As measured, AgInSe2 (I-42d) has a band gap of 1.24 eV (chalcopyrite, direct). Calculations on chalcopyrite AgInSe2 with QSGW yield a least direct gap by QSGW of 1.38 eV.